Computed values

isolated Pd adatom at the B-type step (triangular microfacet) on Pt(111) | transition-state theory on PBEsol (remark: the same calculation in r2SCAN+rVV10 missed its lab check on barriers; the prefactor is assumed, and may be tenfold off) | rate per path of descending the step by exchange (25 °C): 0.0026 s⁻¹ | rate per path of descending the step by exchange (100 °C): 2.5 s⁻¹ | rate per path of descending the step by exchange (250 °C): 6600 s⁻¹ | rate per path of descending the step by exchange (400 °C): 520000 s⁻¹